compound	symmetry	functional	result
Cs2RbMg2Br7	I4/mmm, tetragonal	r2SCAN+rVV10	magnitude of the Rb quadrupole coupling constant 0.979 MHz; highest-frequency Rb NQR line 0.489 MHz; EFG tensor eigenvalue V_zz for Mg -0.37 ×10²¹ V/m²; η_Q(Mg) 0.00; magnitude of the Mg quadrupole coupling constant 1.80 MHz; highest-frequency Mg NQR line 0.540 MHz
SrNiCuGe	R3m, rhombohedral	r2SCAN	magnitude of the Ni quadrupole coupling constant 14.6 MHz; highest-frequency Ni NQR line 7.32 MHz; EFG tensor eigenvalue V_zz for Cu 7.52 ×10²¹ V/m²; η_Q(Cu) 0.00; magnitude of the Cu quadrupole coupling constant 40.0 MHz; highest-frequency Cu NQR line 20.0 MHz
LaScNi2P2	P-3m1, trigonal	r2SCAN	magnitude of the Sc quadrupole coupling constant 1.95 MHz; highest-frequency Sc NQR line 0.417 MHz; EFG tensor eigenvalue V_zz for Ni 6.29 ×10²¹ V/m²; η_Q(Ni) 0.00; magnitude of the Ni quadrupole coupling constant 24.6 MHz; highest-frequency Ni NQR line 12.3 MHz
Zr10GeBi6	P-31m	r2SCAN	magnitude of the Bi quadrupole coupling constant 189 MHz; highest-frequency Bi NQR line 28.9 MHz
Sr2Ag6ZnIn	C2/m, monoclinic	r2SCAN	magnitude of the Zn quadrupole coupling constant 17.0 MHz; highest-frequency Zn NQR line 5.00 MHz; EFG tensor eigenvalue V_zz for In 8.30 ×10²¹ V/m²; η_Q(In) 0.42; magnitude of the In quadrupole coupling constant 155 MHz; highest-frequency In NQR line 25.4 MHz
Mg3Pd2Al	Fd-3m, cubic	r2SCAN	magnitude of the Pd quadrupole coupling constant 102 MHz; highest-frequency Pd NQR line 30.7 MHz; EFG tensor eigenvalue V_zz for Al -1.71 ×10²¹ V/m²; η_Q(Al) 0.00; magnitude of the Al quadrupole coupling constant 6.04 MHz; highest-frequency Al NQR line 1.81 MHz
BaSrH2Se	Cmcm, orthorhombic	r2SCAN	magnitude of the Sr quadrupole coupling constant 17.8 MHz; highest-frequency Sr NQR line 2.94 MHz; EFG tensor eigenvalue V_zz for H 0.11 ×10²¹ V/m²; η_Q(H) 0.23; magnitude of the H quadrupole coupling constant 0.0076 MHz; highest-frequency H NQR line 0.0062 MHz
TaRuZn	Cmcm, orthorhombic	r2SCAN	magnitude of the Ru quadrupole coupling constant 15.7 MHz; highest-frequency Ru NQR line 4.69 MHz; EFG tensor eigenvalue V_zz for Zn 9.58 ×10²¹ V/m²; η_Q(Zn) 0.10; magnitude of the Zn quadrupole coupling constant 28.3 MHz; highest-frequency Zn NQR line 8.46 MHz
K2Au2ThTe4	C2/m, monoclinic	r2SCAN+rVV10	magnitude of the Th quadrupole coupling constant 1018 MHz; highest-frequency Th NQR line 291 MHz
Hf3Ru3GeSi2	P-62m	r2SCAN	magnitude of the Ru quadrupole coupling constant 42.5 MHz; highest-frequency Ru NQR line 12.7 MHz; EFG tensor eigenvalue V_zz for Ge -5.33 ×10²¹ V/m²; η_Q(Ge) 0.00; magnitude of the Ge quadrupole coupling constant 25.2 MHz; highest-frequency Ge NQR line 4.21 MHz
Na4Al3Si3O12I	P-43n, cubic	r2SCAN	magnitude of the Al quadrupole coupling constant 0.755 MHz; highest-frequency Al NQR line 0.226 MHz; EFG tensor eigenvalue V_zz for Si 0.39 ×10²¹ V/m²; η_Q(Si) 0.00; EFG tensor eigenvalue V_zz for O 6.06 ×10²¹ V/m²; η_Q(O) 0.24
Y2(CN2)3	R-3c	r2SCAN	magnitude of the N quadrupole coupling constant 0.752 MHz; highest-frequency N NQR line 0.651 MHz
Ca2Pd2Cd	Immm	r2SCAN	magnitude of the Pd quadrupole coupling constant 162 MHz; highest-frequency Pd NQR line 43.4 MHz; EFG tensor eigenvalue V_zz for Cd 15.0 ×10²¹ V/m²; η_Q(Cd) 0.63
TiMnGa2	P4/mmm, tetragonal	r2SCAN	magnitude of the Mn quadrupole coupling constant 24.7 MHz; highest-frequency Mn NQR line 7.40 MHz; EFG tensor eigenvalue V_zz for Ga -6.25 ×10²¹ V/m²; η_Q(Ga) 0.75; magnitude of the Ga quadrupole coupling constant 25.8 MHz; highest-frequency Ga NQR line 14.1 MHz
SrNiPdGa2	I-4m2	r2SCAN	magnitude of the Ni quadrupole coupling constant 5.10 MHz; highest-frequency Ni NQR line 2.55 MHz; EFG tensor eigenvalue V_zz for Pd 5.07 ×10²¹ V/m²; η_Q(Pd) 0.00; magnitude of the Pd quadrupole coupling constant 81.0 MHz; highest-frequency Pd NQR line 24.3 MHz
CsCuNpS3	Cmcm, orthorhombic	r2SCAN+rVV10	magnitude of the Cu quadrupole coupling constant 4.26 MHz; highest-frequency Cu NQR line 2.14 MHz
Sr2MgGa	P4/mmm	r2SCAN	magnitude of the Mg quadrupole coupling constant 1.01 MHz; highest-frequency Mg NQR line 0.304 MHz; EFG tensor eigenvalue V_zz for Ga -2.78 ×10²¹ V/m²; η_Q(Ga) 0.00; magnitude of the Ga quadrupole coupling constant 11.5 MHz; highest-frequency Ga NQR line 5.75 MHz
C10H15CaNO9P2	P-1, triclinic	r2SCAN+rVV10	magnitude of the N quadrupole coupling constant 0.865 MHz; highest-frequency N NQR line 0.659 MHz
Sc2Pd4GaAl	P-3m1, trigonal	r2SCAN	magnitude of the Ga quadrupole coupling constant 40.3 MHz; highest-frequency Ga NQR line 20.2 MHz; EFG tensor eigenvalue V_zz for Al 3.42 ×10²¹ V/m²; η_Q(Al) 0.00; magnitude of the Al quadrupole coupling constant 12.1 MHz; highest-frequency Al NQR line 3.64 MHz
La(HCO2)3	R3m, rhombohedral	r2SCAN	magnitude of the H quadrupole coupling constant 0.166 MHz; highest-frequency H NQR line 0.127 MHz; EFG tensor eigenvalue V_zz for C 4.43 ×10²¹ V/m²; η_Q(C) 0.59
La2MnNi9	Cmmm, orthorhombic	r2SCAN	magnitude of the Mn quadrupole coupling constant 60.8 MHz; highest-frequency Mn NQR line 16.7 MHz
Sc2Zn2In	Cmmm	r2SCAN	magnitude of the Zn quadrupole coupling constant 15.2 MHz; highest-frequency Zn NQR line 4.19 MHz; EFG tensor eigenvalue V_zz for In 9.61 ×10²¹ V/m²; η_Q(In) 0.64; magnitude of the In quadrupole coupling constant 179 MHz; highest-frequency In NQR line 28.9 MHz
Na2B2Se7	C2/c, monoclinic	r2SCAN	magnitude of the B quadrupole coupling constant 0.165 MHz; highest-frequency B NQR line 0.084 MHz
ScMgIn	P63/mmc, hexagonal	r2SCAN	magnitude of the Mg quadrupole coupling constant 0.233 MHz; highest-frequency Mg NQR line 0.070 MHz; EFG tensor eigenvalue V_zz for In -3.41 ×10²¹ V/m²; η_Q(In) 0.00; magnitude of the In quadrupole coupling constant 63.6 MHz; highest-frequency In NQR line 10.6 MHz